First-principles data

At the ωB97M(2)//PBE0-D3(BJ) level, the gas-phase reaction SiI3N(CH3)2 → SiIN(CH3)2 + I2 (remark: the same calculation in ωB97M-V missed its lab check on main-group barriers; the program warned about an electronic state) shows an enthalpy barrier at 298 K for one step of 282.7 kJ mol⁻¹. At the ωB97M-V//PBE0-D3(BJ) level, the gas-phase reaction MgCp2 + NH3 → MgCp(NH2) + CpH (remark: not checked against measurements; the saddle lies below the separated products; the barrier from the reactants' complex may be much higher) shows an enthalpy of activation at 298 K (one step, relative to separated reactants) of 80.0 kJ mol⁻¹, a one-step free-energy barrier at T = 298 K and p = 1 bar, measured from the isolated reactants of 118 kJ mol⁻¹, a one-step free-energy barrier at T = 500 K and p = 1 bar, measured from the isolated reactants of 144 kJ mol⁻¹ and a one-step free-energy barrier at T = 700 K and p = 1 bar, measured from the isolated reactants of 171 kJ mol⁻¹. According to ωB97M-V//ωB97X-D3(BJ), the formation of MoOCl$_{4}$ and N$_{2}$ from MoCl$_{4}$ and N$_{2}$O by gas-phase O-atom transfer (remark: this method missed its lab check on activation energies; spin-contaminated) has an activation enthalpy at 298 K relative to the separated reactants on the singlet surface of 142.0 kJ mol⁻¹. According to ωB97M-V//PBE0-D3(BJ), the gas-phase reaction BiH2(NEt2) → BiH2(NHEt) + C2H4 (remark: not checked against measurements) has a one-step enthalpic barrier at 298 K of 249.1 kJ mol⁻¹, a one-step activation free energy at 298 K and 1 bar of 249 kJ mol⁻¹, a one-step activation free energy at 500 K and 1 bar of 249 kJ mol⁻¹ and a one-step activation free energy at 700 K and 1 bar of 249 kJ mol⁻¹. At the ωB97M(2)//PBE0-D3(BJ) level, the gas-phase reaction SiH2Cl2 + NH3 → SiHCl2(NH2) + H2 (remark: not checked against measurements; the barrier from the reactants' complex may be much higher) shows an enthalpy of activation at 298 K (one step, relative to separated reactants) of 151.5 kJ mol⁻¹. At the PBE0-D3(BJ) level, the gas-phase reaction Pt(MeCp)Me3 + NH3 → Pt(MeCp)Me2(NH2) + CH4 (remark: not checked against measurements; the barrier from the reactants' complex may be much higher) shows an enthalpy of activation at 298 K (one step, relative to separated reactants) of 183.4 kJ mol⁻¹ and an entropy change from separated reactants to the transition state of one step (298 K, 1 bar) of -153 J/(mol K). At the PBE0-D3(BJ) level, the gas-phase reaction YCp3 + H2O → YCp2(OH) + CpH (remark: not checked against measurements; the saddle lies below the separated products; the barrier from the reactants' complex may be much higher) shows an enthalpy of activation at 298 K (one step, relative to separated reactants) of 5.9 kJ mol⁻¹ and an entropy change from separated reactants to the transition state of one step (298 K, 1 bar) of -133 J/(mol K). At the r2SCAN-D4//PBE0-D3(BJ) level, the gas-phase reaction Al(N(CH3)2)2Cl → AlH(N(CH3)2)Cl + CH3NCH2 (remark: the same calculation in ωB97M-V missed its lab check on main-group barriers; the saddle lies below the separated products) shows an enthalpy barrier at 298 K for one step of 159.5 kJ mol⁻¹. At the r2SCAN-D4//PBE0-D3(BJ) level, the gas-phase reaction SiH3(OH) → SiH2 + H2O (remark: not checked against measurements; the saddle lies below the separated products) shows a one-step enthalpic barrier at 298 K of 313.6 kJ mol⁻¹. According to r2SCAN-D4//PBE0-D3(BJ), the gas-phase reaction TeH(tBu) → TeH2 + Me2C=CH2 (remark: not checked against measurements) has a one-step enthalpic barrier at 298 K of 156.4 kJ mol⁻¹. At the PBE0-D3(BJ)//ωB97X-D3(BJ) level, the protonolysis reaction WCl$_{5}$(g) + CH$_{3}$OH(g) → W(CH$_{3}$O)Cl$_{4}$(g) + HCl(g) (remark: the same calculation in ωB97M-V missed its lab check on activation energies; strong spin-orbit coupling is left out) shows a ΔH‡ (298 K, doublet path, vs. separated reactants) of -13.7 kJ mol⁻¹. According to optB88-vdW//PBE0-D3(BJ), the gas-phase reaction BHF2 → BF + HF (remark: the same calculation in ωB97M-V missed its lab check on main-group barriers) has an enthalpy barrier at 298 K for one step of 395.1 kJ mol⁻¹.